Calculated properties

formula	system	method	remark	O 1s binding energy shift in the initial-state approximation, relative to the O mean in the pristine film [eV]	O 1s binding energy shift without final-state effects, relative to the same atom in the absence of the defect [eV]
amorphous indium gallium zinc oxide with an atomic ratio of In:Ga:Zn = 1:2:1	O atom (bonded to 1 In and 3 Zn; 2.60 Å from the defect) at an O vacancy holding one H (charge +1; as H on metal; the missing O was bonded to 1 In, 2 Ga and 1 Zn; nearest metals Ga at 1.8 Å, Ga at 2.1 Å, In at 2.2 Å, Zn at 2.4 Å and Zn at 3.6 Å)	DFT (r2SCAN)	not checked against measurements; a learned potential made the glass; without the cell's charged background, about 0.2 eV higher per unit of positive charge; with the core hole its sign may differ	0.14	0.26
low-density a-InGaZnO4 model with ρ = 5.53 g·cm⁻³	O atom (bonded to 1 In, 1 Ga and 1 Zn; 3.09 Å from the defect) at an O vacancy holding one H (charge -1; as H on metal; the missing O was bonded to 1 Ga and 3 Zn; nearest metals Zn at 2.0 Å, Ga at 2.2 Å, Zn at 2.5 Å, Zn at 2.5 Å and Zn at 2.7 Å)	DFT (r2SCAN)	not checked against measurements; a learned potential made the glass; it may ionize in a larger cell; metals trap two of the electrons, and in HSE06 such forms are almost never as stable as charge +1; without the cell's charged background, about 0.2 eV higher per unit of positive charge; with the core hole its sign may differ	0.36	0.20
amorphous indium gallium zinc oxide with an atomic ratio of In:Ga:Zn = 1:1:4	O atom (bonded to 1 In, 1 Ga and 2 Zn; 2.62 Å from the defect) at interstitial H (charge -1; as H on metal; nearest metals Zn at 1.6 Å, Zn at 1.7 Å, Zn at 2.9 Å, Ga at 3.2 Å and In at 3.5 Å)	DFT (r2SCAN)	not checked against measurements; a learned potential made the glass; usually not the lowest form at this charge; includes a lasting rearrangement of the glass; without the cell's charged background, about 0.2 eV higher per unit of positive charge; with the core hole its sign may differ	0.39	-0.35
amorphous indium gallium zinc oxide with an atomic ratio of In:Ga:Zn = 3:2:1	O atom (bonded to 1 In, 1 Ga and 1 Zn; 3.63 Å from the defect) at an O vacancy holding one H (charge -1; as H on metal; the missing O was bonded to 2 In and 1 Zn; nearest metals In at 2.0 Å, Zn at 2.3 Å, In at 2.5 Å, Ga at 2.8 Å and Ga at 3.4 Å)	DFT (r2SCAN)	not checked against measurements; a learned potential made the glass; it may ionize in a larger cell; metals trap two of the electrons, and in HSE06 such forms are almost never as stable as charge +1; without the cell's charged background, about 0.2 eV higher per unit of positive charge; with the core hole its sign may differ	-0.31	0.09
amorphous In-Ga-Zn oxide (In:Ga:Zn = 4:1:1)	O atom (neighbours Ga at 1.86 Å (which has 4 O), Ga at 1.90 Å (4 O), In at 2.19 Å (5 O); 2.61 Å from the defect) at interstitial H (charge -1; as H on metal; nearest metals Zn at 1.7 Å, Ga at 1.7 Å, Zn at 2.3 Å, Zn at 2.7 Å and Ga at 3.1 Å)	DFT (r2SCAN)	not checked against measurements; a learned potential made the glass; usually not the lowest form at this charge; without the cell's charged background, about 0.2 eV higher per unit of positive charge; with the core hole its sign may differ	0.14	-0.42
amorphous Ga-Zn oxide (Ga:Zn = 2:1)	O atom (bonded to 2 Ga and 1 Zn; 3.21 Å from the defect) at an O vacancy (charge 0; the missing O was bonded to 3 Ga; nearest metals Ga at 1.4 Å, Ga at 1.6 Å, Ga at 2.3 Å, Ga at 3.4 Å and Zn at 3.4 Å)	DFT (r2SCAN)	not checked against measurements; a learned potential made the glass; with the core hole its sign may differ	-0.17	-0.16
amorphous In2O3	O atom (bonded to 4 In; 3.58 Å from the defect) at interstitial H (charge -1; as a hydroxyl; nearest metals In at 2.9 Å, In at 2.9 Å, In at 2.9 Å, In at 3.0 Å and In at 3.0 Å)	DFT (r2SCAN)	not checked against measurements; a learned potential made the glass; it may ionize in a larger cell; metals trap two of the electrons, and in HSE06 such forms are almost never as stable as charge +1; includes a lasting rearrangement of the glass; without the cell's charged background, about 0.2 eV higher per unit of positive charge; with the core hole its sign may differ	0.40	0.18
a-In-Ga-O (cation ratio In:Ga = 1:2)	O atom (bonded to 3 Ga; 2.60 Å from the defect) at an O vacancy (charge +2; the missing O was bonded to 1 In and 2 Ga; nearest metals Ga at 1.8 Å, Ga at 2.2 Å, In at 2.7 Å, Ga at 3.5 Å and Ga at 3.5 Å)	DFT (r2SCAN)	not checked against measurements; a learned potential made the glass; includes a lasting rearrangement of the glass; without the cell's charged background, about 0.2 eV higher per unit of positive charge; with the core hole its sign may differ	0.51	0.11
amorphous In-Ga-Zn oxide (In:Ga:Zn = 4:2:3)	O atom (bonded to 1 In, 1 Ga and 1 Zn; 2.73 Å from the defect) at an O vacancy holding two H (charge +2; as one H on metal and a hydroxyl; the missing O was bonded to 2 In and 2 Ga; nearest metals Ga at 1.8 Å, Ga at 2.2 Å, In at 2.4 Å, In at 2.5 Å and Zn at 3.5 Å)	DFT (r2SCAN)	not checked against measurements; a learned potential made the glass; without the cell's charged background, about 0.2 eV higher per unit of positive charge; with the core hole its sign may differ	0.27	0.55
amorphous indium gallium zinc oxide with an atomic ratio of In:Ga:Zn = 2:2:1	O atom (bonded to 2 In and 1 Ga; 2.69 Å from the defect) at interstitial H (charge -1; as a hydroxyl; nearest metals Zn at 2.5 Å, Ga at 2.5 Å, In at 2.7 Å, Ga at 2.8 Å and Ga at 2.8 Å)	DFT (r2SCAN)	not checked against measurements; a learned potential made the glass; metals trap two of the electrons, and in HSE06 such forms are almost never as stable as charge +1; without the cell's charged background, about 0.2 eV higher per unit of positive charge; with the core hole its sign may differ	-0.15	-0.15
a-In-Ga-O (cation ratio In:Ga = 3:1)	O atom (of a hydroxyl; neighbours In at 2.20 Å (which has 6 O), In at 2.27 Å (6 O), In at 2.37 Å (5 O); H at 0.977 Å; 0.98 Å from the defect) at interstitial H (charge +1; as a hydroxyl; nearest metals In at 2.5 Å, In at 2.7 Å, In at 2.7 Å, In at 2.9 Å and In at 3.2 Å)	DFT (r2SCAN)	not checked against measurements; a learned potential made the glass; without the cell's charged background, about 0.2 eV higher per unit of positive charge; with the core hole its sign may differ	1.09	1.55
a-In-Ga-O (cation ratio In:Ga = 1:5)	O atom (bonded to 3 Ga; 3.16 Å from the defect) at interstitial H (charge +1; as a hydroxyl; nearest metals Ga at 2.3 Å, Ga at 2.4 Å, Ga at 2.5 Å, Ga at 2.8 Å and Ga at 3.4 Å)	DFT (r2SCAN)	not checked against measurements; a learned potential made the glass; includes a lasting rearrangement of the glass; without the cell's charged background, about 0.2 eV higher per unit of positive charge; with the core hole its sign may differ	-0.19	0.13
amorphous indium gallium zinc oxide with an atomic ratio of In:Ga:Zn = 5:1:3	O atom (bonded to 3 In; 2.93 Å from the defect) at interstitial H (charge -1; as a hydroxyl; nearest metals Zn at 2.6 Å, In at 2.6 Å, Zn at 3.0 Å, In at 3.0 Å and In at 3.2 Å)	DFT (r2SCAN)	not checked against measurements; a learned potential made the glass; it may ionize in a larger cell; metals trap two of the electrons, and in HSE06 such forms are almost never as stable as charge +1; includes a lasting rearrangement of the glass; without the cell's charged background, about 0.2 eV higher per unit of positive charge; with the core hole its sign may differ	-0.92	-0.07
amorphous In-Ga-Zn oxide (In:Ga:Zn = 1:3:2)	O atom (bonded to 1 In and 2 Ga; 2.45 Å from the defect) at an O vacancy holding two H (charge +2; as one H on metal and a hydroxyl; the missing O was bonded to 2 In and 1 Ga; nearest metals Ga at 1.9 Å, In at 2.1 Å, In at 2.2 Å, Ga at 3.2 Å and Ga at 3.2 Å)	DFT (r2SCAN)	not checked against measurements; a learned potential made the glass; without the cell's charged background, about 0.2 eV higher per unit of positive charge; with the core hole its sign may differ	0.75	0.70
a-In-Zn-O (cation ratio In:Zn = 5:1)	O atom (of a hydroxyl; neighbours In at 2.27 Å (which has 5 O), In at 2.39 Å (6 O), In at 2.43 Å (6 O); H at 0.976 Å; 0.98 Å from the defect) at interstitial H (charge +1; as a hydroxyl; nearest metals In at 2.4 Å, In at 2.5 Å, In at 2.6 Å, In at 2.8 Å and In at 3.3 Å)	DFT (r2SCAN)	not checked against measurements; a learned potential made the glass; without the cell's charged background, about 0.2 eV higher per unit of positive charge; with the core hole its sign may differ	0.63	1.12
a-Ga-Zn-O (cation ratio Ga:Zn = 1:1)	O atom (bonded to 1 Ga and 2 Zn; 2.97 Å from the defect) (the higher in shift of 2 such) at an O vacancy holding one H (charge +1; as H on metal; the missing O was bonded to 2 Ga and 2 Zn; nearest metals Zn at 1.8 Å, Zn at 2.0 Å, Ga at 2.5 Å, Zn at 3.0 Å and Ga at 3.0 Å)	DFT (r2SCAN)	not checked against measurements; a learned potential made the glass; without the cell's charged background, about 0.2 eV higher per unit of positive charge; with the core hole its sign may differ	-0.21	0.17